Calculated properties

formula; symmetry; theory; remark; ΔEf [eV per atom]; observed
Ge2SbGaTe5; P3m1; rVV10; -; -0.11; -
MnVO3; R3c; LDA; doubtful: it includes the strain energy of another functional's geometry; -2.24; -
Sc7InN8; C2/m; GGA-PBE; -; -1.60; -
B31 NiSi; -; GGA-PBE; doubtful: it includes the strain energy of another functional's geometry; -0.46; formation enthalpy -89.6 kJ/mol (298 K)